Simulation summary

crystal & symmetry & system & theory & remark & volume [Å³/atom] \\
\hline
Ag2GaSr & R-3m & uniaxial strain ∥ [1-100]: +0.8% & DFT (r2SCAN) & - & 24 \\
Ag2Ba3CuO6 & C2/m & - & DFT (r2SCAN) & - & 16 \\
C2MoNbW2 & Pm & - & r²SCAN+rVV10 & - & 13 \\
Ge2Ni2PdRh & P4mm & - & DFT (r2SCAN) & - & 13 \\
O4Rb2Te & I4/mmm & - & MACE-MPA-0 (machine-learned potential) & - & 17 \\
ordered Hg0.8Zn0.2S & I-4m2 & - & Hartree-Fock & - & 27 \\
BeTe2Zn & P-4m2 & uniaxial strain ∥ [001]: +0.75% & DFT (r2SCAN) & - & 26 \\
HfSe & P-6m2 & - & MS-PBEl & - & 19 \\
ordered TlGaSe1.5Te0.5 & R3m & - & optB88-vdW & - & 30 \\
ordered CuGa2AsSe0.5S1.5 & C2 & - & DFT-PBEsol & - & 20 \\
Cr3SiW2 & Amm2 & - & r²SCAN+rVV10 & - & 13 \\
Rb2LiIrCl6 & I4/m & - & HSE12s & doubtful & 25 \\